Calculated properties

| formula | space group | system | theory | result |
|---|---|---|---|---|
| Hf8N5 | P-4m2, no. 115 | uniaxially strained by +2.4% along [001] | DFT-r2SCAN | mean lateral strain ε_lat -0.520 % |
| CePdGa6 | P4/mmm, no. 123 | - | DFT-r2SCAN | cell volume per atom 18.4 Å³ per atom |
| Y2GeSiO7 | Cm, no. 8 | under biaxial strain of -0.5% in the (010) plane | HSE06@PBE | theoretical band-gap energy 6.18 eV |
| B5AlN6 | R3, no. 146 | - | DFT-PBE | theoretical lowest direct band-gap energy E_dir 5.641 eV |